DFT results

Compound & Theory & Theoretical energy gap [eV] \\
\hline
L21 Cu$_{2}$ZnAl & LDA & 0.00 \\